crystal & method & remark & niobium interstitial or interstitialcy migration barrier in the [1-45] direction [eV] \\
\hline
Nb diffusion along the Σ7 (321)[-111] symmetric tilt grain boundary in bcc Mo & RPBE & the same calculation in r2SCAN missed its lab check; may depend on the cell's width & 2.90 \\